wurtzite GaN, interstitial tantalum atom, defects of charge +3, no scattering by free electrons or holes, mean over crystal directions by HSE06 (partly with r2SCAN force constants) + T-matrix and Boltzmann transport (remark: the same calculation in r2SCAN missed its lab check on dopants that give free carriers; the defect's scattering is probably a little low; rough, as a distortion around the defect is nearly unstable) → lattice thermal conductivity κL (300 K, 1e17 defects/cm³) 235 W m⁻¹ K⁻¹, κph (T = 300 K, n_def = 1 × 10¹⁸ cm⁻³) 216 W m⁻¹ K⁻¹, lattice thermal conductivity at room temperature for a defect concentration of 1 × 10¹⁹ cm⁻³ 142 W m⁻¹ K⁻¹, lattice thermal conductivity at room temperature for a defect concentration of 1 × 10²⁰ cm⁻³ 43.3 W m⁻¹ K⁻¹